{"formula": "ordered Cd0.5Zn0.5S", "sg": "P3m1", "case": "-3.6% uniaxial strain along [1-100], other dimensions held", "xc": "Stillinger-Weber (force field)", "total energy per atom referenced to zero strain [meV/atom]": 12.19, "uniaxial stress (+ tensile, − compressive) [GPa]": -4.750}